First-principles data

Within HSE06, a neutral Ni-site vacancy (VNi) in lanthanum cobalt nickel nitride La$_{2}$CoNiN (space group P4/mmm, #123) (30-atom cell, chemical potentials of the pure elements) (remark: doubtful: it includes the strain energy of another functional's geometry) is found to have a defect formation energy of 0.13 eV.
Within EAM (force field), the Pd-Ni compound PdNi$_{4}$ (space group I4/m, #87) is found to have a shear modulus (Hill average) of 64.05 GPa, a Young's modulus (Hill average) of 170.0 GPa, an elastic constant C11 of 233.4 GPa, an elastic constant C12 of 117.0 GPa, an elastic constant C13 of 142.2 GPa and an elastic constant C33 of 209.4 GPa.
Within rev-vdW-DF2, Janus SSeSn is found to have a hole mass (harmonic mean over directions) of 0.786 m_e.
Within PET-MAD-S 1.6 (machine-learned potential), YScTe4 (space group C2/c) is found to have a bulk modulus of 36 GPa.
The (11-20) surface of CsRbAuCl (space group R3m) (14.4 Å film) was studied in sX-LDA, where its calculated smallest direct gap equals 2.440 eV.
Within HSE12s, an Ag$_{2}$SiTe$_{3}$(010) slab (space group Cmc2$_{1}$, #36) (slab thickness = 7.6 Å) is found to have a calculated band gap of 1.82 eV.
A neutral Pd-on-Al antisite defect (PdAl) in Al$_{3}$CuNiPdY$_{3}$ (space group P3, #143) (27 atoms per supercell) was studied in OFR2, where its density of states within about 0.4 eV of the Fermi level equals 0.682 states/eV per atom.
ordered MgS$_{0.6}$Te$_{0.2}$Se$_{0.2}$ (space group Imm2, #44) was studied in CAM-B3LYP, where its calculated band gap equals 4.54 eV.
Within PBEsol, a Mn(0001) slab (space group P6$_{3}$/mmc, #194) (slab thickness = 9.9 Å) is found to have a mean distance to the nearest neighbour of 2.373 Å, a distance between the film's outermost nuclei of 7.789 Å and a shortest distance between two atoms of 2.353 Å.
A (100)-oriented surface of copper indium telluride CuInTe$_{2}$ (space group Pmn2$_{1}$, #31) (slab thickness = 11.0 Å) was studied in r²SCAN, where its surface energy equals 0.31 J/m².
the Nb-Co compound NbCo$_{3}$ (space group Fmmm, #69) was studied in r²SCAN, where its density of states within about 0.4 eV of the Fermi level equals 0.889 states/eV per atom, its spin polarisation near the Fermi level equals -62.63 % and its largest spin moment on one atom equals 1.269 μB.
Pb substituting for Nb in BaNb2O6 (space group Pbam) (25% Pb) was studied in r²SCAN, where its largest spin moment on one atom equals 0.289 μB.
Within OFR2, the titanium tungsten tantalum carbide Ti$_{2}$WTa$_{2}$C$_{5}$ (space group R3m, #160) is found to have a density of states within about 0.4 eV of the Fermi level of 0.312 states/eV per atom.
Within vdW-DF, Li2IrCl6 (lithium hexachloroiridate(IV)) (space group R-3) (remark: doubtful: it includes the strain energy of another functional's geometry) is found to have an energy of formation of -1.27 eV per atom.
Within r²SCAN, the potassium lanthanum rhenium nitride K$_{2}$LaReN$_{4}$ (space group I$\bar{4}$, #82) is found to have a calculated band gap of 2.32 eV.
Within r²SCAN, Ga substituting for Si (site 2 of 2) in GeSi2N4 (space group P21/m) (25% Ga) is found to have a lattice constant a of 7.893 Å, a lattice constant b of 2.996 Å, a lattice constant c of 7.919 Å, a mean distance from the doped site to its 4 nearest neighbours of 1.867 Å and a change in volume per atom of 4.958 %.
Within r²SCAN, a neutral Na-on-Ba antisite defect (NaBa) (site 1 of 2) in sodium barium tantalum oxide NaBa$_{3}$Ta$_{2}$O$_{9}$ (space group P$\bar{3}$m1, #164) (30 atoms per supercell) is found to have a density of states within about 0.4 eV of the Fermi level of 0.683 states/eV per atom.
Within HSE06, Au on the Ag site (AuAg) (site 4 of 5) in Ag-Cu-Al compound Ag$_{5}$CuAl$_{4}$ (space group Pm, #6) (1 out of 20) is found to have a substitution energy of -0.50 eV.
Within LDA, a neutral In-site vacancy (VIn) (site 4 of 7) in ordered In$_{0.875}$Al$_{0.125}$P$_{0.875}$As$_{0.125}$ (space group Pm, #6) (32 atoms per supercell) (remark: doubtful) is found to have a net spin moment of the cell of 0.001 μB and a largest spin moment on one atom of 0.000 μB.
The (100) surface of Hf3P (space group I-4) (10.6 Å film) was studied in PBEsol, where its surface energy equals 2.19 J/m².
the Sr-Pt-Cu-Ga compound SrPt$_{2}$CuGa (space group I$\bar{4}$m2, #119) was studied in MS-PBEl, where its density of states within about 0.2 eV of the Fermi level equals 0.427 states/eV per atom.
Within HSE12s, an ordered In$_{0.6}$Al$_{0.4}$Sb(100) slab (space group I$\bar{4}$m2, #119) (slab thickness = 6.8 Å) is found to have a calculated smallest direct gap of 1.000 eV.
HfB (space group Cmcm) was studied in r2SCAN+SOC (remark: doubtful: it includes the strain energy of another functional's geometry), where its energy of formation equals -0.78 eV per atom. Experimentally, HfB (phase not stated) has a formation enthalpy of -47 kcal/mol (298 K).
Ru on the Ta site (RuTa) in beta-Li$_{3}$O$_{4}$Ta (1 out of 4) was studied in HSE06, where its substitution energy equals 7.31 eV.
A neutral Se vacancy (site 2 of 3) in Cd5S2Se3 (space group Cm) (30-atom cell, from the pure elements) was studied in PBEsol, where its defect formation energy equals 2.57 eV.
A film, in (101) orientation, of Ag-Cu compound Ag$_{2}$Cu$_{3}$ (thickness ~8 Å, In replacing the outermost Ag atoms) was studied in PBEsol, where its mean distance to the nearest neighbour equals 2.516 Å, its height between the outermost atoms equals 7.181 Å and its distance from a replaced site to the nearest atom of the rest of the film equals 2.754 Å.
Within PBEsol, the Ti-Pd-Pt compound Ti$_{10}$PdPt (space group C2/m, #12) is found to have an energy of formation of -0.28 eV per atom.
Within SG4, ordered Sb$_{3}$Te$_{0.5}$Se$_{1.5}$ (space group Pm, #6) is found to have a volume of 27.3 Å³ per atom.
C$_{2}$O$_{6}$Ti (space group P2$_{1}$/c, #14) was studied in r2SCAN+D3(BJ) (remark: doubtful: it relaxed to a cell whose proportions differ from the given one's by over 8%), where its energy of formation equals -2.00 eV per atom.
Within HISS, a neutral Bi-on-Te antisite defect (BiTe) (next to 2 Bi and 1 Sb) in a sheet of ordered BiSbS$_{1.5}$Te$_{1.5}$ (20 atoms per supercell) (remark: doubtful) is found to have a work function of 5.46 eV.
A (001)-oriented surface of Ti-Co-Cu compound Ti$_{6}$CoCu$_{5}$ (space group C2/m, #12) (slab thickness = 18.9 Å) was studied in LDA, where its density of states within about 0.2 eV of the Fermi level equals 1.388 states/eV per atom, its spin polarisation near the Fermi level equals 0.64 % and its largest spin moment on one atom equals 0.212 μB.
A neutral S vacancy (site 1 of 4) in HgZn4S4Se (space group Cm) (30-atom cell, from the pure elements) was studied in HSE06 (remark: doubtful: it includes the strain energy of another functional's geometry), where its defect formation energy equals 3.78 eV.